Simulation summary

We ran r2SCAN on Sr3Ni3Cu intermetallic in Cmcm and found that its mean Sr Bader volume is 20.6 Å3, its mean Ni Bader volume is 23.2 Å3 and its mean Cu Bader volume is 22.1 Å3.
We ran r2SCAN on GeHf2Sb in P6_3/mmc and found that its mean Hf Bader volume is 15.2 Å3, its mean Ge Bader volume is 26.0 Å3 and its mean Sb Bader volume is 31.5 Å3.
When Y(IO3)3 in P21/c is calculated with r2SCAN, the mean Y Bader volume is 12.2 Å3, the mean I Bader volume is 17.4 Å3 and the mean O Bader volume is 15.1 Å3.
When Li2PtGa2 in R-3m is calculated with r2SCAN, the mean Li Bader volume is 3.4 Å3, the mean Pt Bader volume is 27.6 Å3 and the mean Ga Bader volume is 18.0 Å3.